Calculated properties

Formula, Space group, Method, G [GPa], E-modulus [GPa]
hexagonal Mo3NaTe3, P6_3/m, r2SCAN meta-GGA, 19, 47
hexagonal lead polonide (PbPo), P6_3/mmc, r2SCAN+rVV10, 16, 43
SrLa4Pb2GeBi, C2/m, r2SCAN meta-GGA, 19, 51
hexagonal CrCu3In2O6, P6_3/mcm, r2SCAN+U, 44, 121
Cu2MoO4, P-1, r2SCAN+U, 23, 60
tetragonal C2TaTi, P4_2/mmc, r2SCAN meta-GGA, 225, 542
LaGaGeO5, Pbam, r2SCAN meta-GGA, 74, 195
MnCoP4, P21212, r2SCAN meta-GGA, 155, 361
C15 Ni2Pr, -, r2SCAN meta-GGA, 38, 102
rhombohedral C8MgSi8, R-3m, r2SCAN meta-GGA, 180, 418
rhombohedral BBeNZr2, R3m, GGA-PBEsol, 178, 419
orthorhombic Ge4O4Se5SiTe, C222_1, r2SCAN meta-GGA, 12, 26